Simulation summary

organosilicate glass (SiCOH) with CH2 as a quarter of its bridges (modelled as Si32C16O48H32), reaction Si-C + CH3OH → Si-OCH3 + H-C of one molecule with one Si-C bond, at one 1.86 Å bond picked for a low transition state, with the attacked Si bonded to 3 O and 1 C, and the leaving C to 2 H and 2 Si at angles of 110°, 110° and 112° to the bond, in the product by r2SCAN+rVV10 (remark: the glass is a bond-switching model) -> Bader atomic charge Q of the attacked silicon centre 3.26 e, Bader charge of the leaving carbon -0.69 e, net atomic charge of the molecule's O from Bader analysis -1.41 e, transferred-H Bader charge 0.04 e
amorphous SiO2 containing one OH for every six silicon atoms (simulated as Si36O75H6), reaction Si-OH + H2S → Si-SH + H2O of one molecule with one Si-OH bond, at one 1.62 Å bond picked as typical, with the attacked Si bonded to 4 O, and the leaving O to 1 H and 1 Si at an angle of 114° to the bond, at the transition state by r2SCAN+rVV10 (remark: the glass is a bond-switching model; the highest of 2 saddles) -> Bader atomic charge Q of the attacked silicon centre 3.09 e, Bader charge of the leaving oxygen -1.29 e, net atomic charge of the molecule's S from Bader analysis -0.58 e, transferred-H Bader charge 0.62 e